First-principles data

At the HSE06 + spin-orbit coupling level, AuO [C2/c] shows an intrinsic carrier concentration at 300 K of 1.4e+19 cm⁻³, an intrinsic carrier concentration at 600 K of 7.3e+19 cm⁻³ and an intrinsic carrier concentration at 900 K of 1.6e+20 cm⁻³.
According to r²SCAN + spin-orbit coupling, Ba2In2O5 [P4/mmm] (remark: The undoped crystal's own electrons and holes change the coefficient by 10 μV/K or more up to 10¹⁸ per cm³ at 600 K and up to 10¹⁹ at 900 K, and the second set's often at heavier doping and lower temperature too. Those values, of which some even have their sign reversed, hang on the gap, and on giving electrons and holes the same relaxation time. r2SCAN usually makes a gap too narrow. HSE06 gives these bands a gap of 1.45 eV) has an intrinsic carrier concentration at 600 K of 4.2e+16 cm⁻³ and an intrinsic carrier concentration at 900 K of 8.5e+17 cm⁻³.
At the r²SCAN + spin-orbit coupling level, niobium diantimonide [No. 12] (remark: The undoped crystal's own electrons and holes change the coefficient by 10 μV/K or more up to 10²⁰ per cm³ at 300 K, up to 10²¹ at 600 K and up to 10²¹ at 900 K, and the second set's often at heavier doping and lower temperature too. Those values, of which some even have their sign reversed, hang on the overlap, and on giving electrons and holes the same relaxation time. HSE06 gives these bands no gap) shows an intrinsic carrier concentration at 300 K of 1.9e+20 cm⁻³, an intrinsic carrier concentration at 600 K of 2.5e+20 cm⁻³ and an intrinsic carrier concentration at 900 K of 3.6e+20 cm⁻³.
At the r²SCAN + spin-orbit coupling level, Al2Sr3As4 [No. 15] shows an intrinsic carrier concentration at 900 K of 7.6e+15 cm⁻³.